Calculations on monolayer boron phosphide on a polar monolayer of α-In2Se3-type Ga2S3 (2×2 on √3×√3 cells, rotated by 30°, the polar layer strained to fit, the polar layer's dipole towards boron phosphide, which lies on its fourfold side) with r2SCAN+rVV10 (remark: not checked against measurements) yield a minus the ionisation energy measured to the vacuum above, at K in the supercell's folded Brillouin zone of -5.317 eV, a contribution of layer 1 from the bottom to the valence band maximum of 2 %, a contribution of layer 2 from the bottom to the valence band maximum of 98 %, a conduction band minimum relative to the vacuum above (at K in the supercell's folded zone) of -4.240 eV, a fraction of the CBM probability density in layer 1 from the bottom of 2 % and a fraction of the CBM probability density in layer 2 from the bottom of 98 %.

Calculations on 4-layer GaS in the AbbA-BccB-AbbA-BaaB stacking order (site letters run upward through the stack, cations lowercase and anions uppercase) with optB86b-vdW (remark: not checked against measurements) yield a valence band edge Ev relative to the vacuum above the top surface of -5.891 eV and an energy of the conduction band bottom with the top-side vacuum level set to zero of -4.085 eV.

With HSE06 on r2SCAN+rVV10 geometries, we obtain for a 5-layer stack of H-MoTe2 in AbA BcB CaC AbA CaC stacking (site letters run upward through the stack, cations lowercase and anions uppercase) (remark: not checked against measurements) an absolute Γ-point VBM position (referenced to the vacuum above) of -5.126 eV, a contribution of layer 1 from the bottom to the valence band maximum of 0.00 %, a contribution of layer 2 from the bottom to the valence band maximum of 7 %, a contribution of layer 3 from the bottom to the valence band maximum of 33 %, a contribution of layer 4 from the bottom to the valence band maximum of 47 % and a contribution of layer 5 from the bottom to the valence band maximum of 12 %.

Calculations on an α-In2Se3-type monolayer of GaInSe2Te (Se-Ga-Te-In-Se from the bottom) (the polar form is the one with its fourfold metal below, in the reversed form with its fourfold metal above, on the polar form's lattice) with r2SCAN (remark: not checked against measurements) yield a valence band edge Ev relative to the vacuum above the top surface of -4.791 eV and an energy of the conduction band bottom with the top-side vacuum level set to zero of -4.331 eV.

With optB86b-vdW, we obtain for a 5-layer stack of InSe in AbbA BccB CaaC BccB AbbA stacking (sites lettered from the bottom, anions in capitals) (remark: not checked against measurements) a valence band edge Ev relative to the vacuum above the top surface of -5.553 eV and an energy of the conduction band bottom with the top-side vacuum level set to zero of -4.964 eV.

Calculations on monolayer HfS2 on a polar monolayer of CuGaP2Se6 (√3×√3 on 1×1 cells, rotated by 30°, the polar layer strained to fit, the polar layer's dipole towards HfS2, which lies on its side with the Cu) with rev-vdW-DF2 (remark: not checked against measurements) yield a valence band edge Ev relative to the vacuum above the top surface of -5.582 eV and an energy of the conduction band bottom with the top-side vacuum level set to zero of -5.345 eV.

Calculations on a 5L MoSe2 stack with AbA BcB CaC BcB AbA stacking (site letters run upward through the stack, cations lowercase and anions uppercase) with optB86b-vdW (remark: not checked against measurements) yield a valence band edge Ev relative to the vacuum above the top surface of -5.117 eV and an energy of the conduction band bottom with the top-side vacuum level set to zero of -4.188 eV.

With rev-vdW-DF2 with spin-orbit coupling, we obtain for the antiparallel AbbA CbbC stacking of bilayer GaSe-prototype AlS (site letters run upward through the stack, cations lowercase and anions uppercase) (remark: not checked against measurements) a valence band maximum with respect to the top-side vacuum level, at 0.27 of the Γ→K distance of -6.201 eV, a contribution of layer 1 from the bottom to the valence band maximum of 50 %, a contribution of layer 2 from the bottom to the valence band maximum of 50 %, an energy of the conduction band bottom at 0.96 of the Γ-to-M distance, measured from the vacuum level above of -4.332 eV, a fraction of the CBM probability density in layer 1 from the bottom of 50 % and a fraction of the CBM probability density in layer 2 from the bottom of 50 %.

With optB86b-vdW, we obtain for a 6-layer MoS2 film with stacking AbA BcB CaC BcB AbA BcB, lettered from the bottom (site letters run upward through the stack, cations lowercase and anions uppercase) (remark: not checked against measurements) a valence band edge Ev relative to the vacuum above the top surface of -5.471 eV and an energy of the conduction band bottom with the top-side vacuum level set to zero of -4.529 eV.

With optB86b-vdW, we obtain for an antiparallel bilayer of CdI2-type ZnCl2 on GaS in AbbA CbA stacking (sites lettered from the bottom, anions in capitals, strained to a common lattice) (remark: not checked against measurements) a valence band edge Ev relative to the vacuum above the top surface of -6.326 eV and an energy of the conduction band bottom with the top-side vacuum level set to zero of -3.836 eV.

With r2SCAN, we obtain for NbOI2-type monolayer NbOI2 (+4% uniaxial strain along the metal-oxygen chain axis, other axis clamped, relaxed from a polar start) (remark: not checked against measurements) a valence band edge Ev relative to the vacuum above the top surface of -5.528 eV and an energy of the conduction band bottom with the top-side vacuum level set to zero of -4.058 eV.

With LDA, we obtain for a bilayer of H-MoSTe (S-Mo-Te from the bottom) on H-MoSTe (Te-Mo-S from the bottom) in AbA BcB stacking (site letters run upward through the stack, cations lowercase and anions uppercase) (remark: not checked against measurements; rough, as the gap is nearly or fully closed) a valence band edge Ev relative to the vacuum above the top surface of -3.767 eV and an energy of the conduction band bottom with the top-side vacuum level set to zero of -3.716 eV.

With HSE06 on r2SCAN+rVV10 geometries, we obtain for the AbC AbC-stacked HfSSe/ZrS2 heterobilayer with HfSSe on top, ordered S-Hf-Se from the bottom (stacking sequence read from the bottom up, capital letters denote anions, lattice-matched by strain) (remark: not checked against measurements) an absolute Γ-point VBM position (referenced to the vacuum above) of -6.366 eV, a contribution of layer 1 from the bottom to the valence band maximum of 0.00 %, a contribution of layer 2 from the bottom to the valence band maximum of 100 %, an EC(M) − E_vac,top of -5.114 eV, a fraction of the CBM probability density in layer 1 from the bottom of 98 % and a fraction of the CBM probability density in layer 2 from the bottom of 2 %.

Calculations on a bilayer of WSiGeN4 (N-Si-N-W-N-Ge-N from the bottom) on MoSi2N4 in AbBcBbA CbBaBbC stacking (sites lettered from the bottom, anions in capitals, strained to a common lattice) with HSE06 on r2SCAN+rVV10 geometries (remark: not checked against measurements) yield an absolute Γ-point VBM position (referenced to the vacuum above) of -6.001 eV, a contribution of layer 1 from the bottom to the valence band maximum of 1 %, a contribution of layer 2 from the bottom to the valence band maximum of 99 %, a conduction band edge at K with respect to the vacuum level above the slab of -4.183 eV, a fraction of the CBM probability density in layer 1 from the bottom of 100 % and a fraction of the CBM probability density in layer 2 from the bottom of 0.00 %.

With r2SCAN+rVV10, we obtain for monolayer CuSbP2Se6 in the CuInP2S6 structure (relaxed from polar initial geometry, dipole pointing upward) (remark: not checked against measurements; another form is lower than the polar one) an E_VBM − E_vac(top) at 0.57 of the way from Γ to M of -5.444 eV and a vacuum-aligned CBM at the Gamma point (top-side vacuum reference) of -3.949 eV.

Calculations on a bilayer of GaSe-type GaInS2 (S-In-Ga-S from the bottom) on HfSe2 in AbC BccB stacking (stacking sequence read from the bottom up, capital letters denote anions, lattice-matched by strain) with rev-vdW-DF2 (remark: not checked against measurements) yield a valence band edge Ev relative to the vacuum above the top surface of -5.390 eV and an energy of the conduction band bottom with the top-side vacuum level set to zero of -4.904 eV.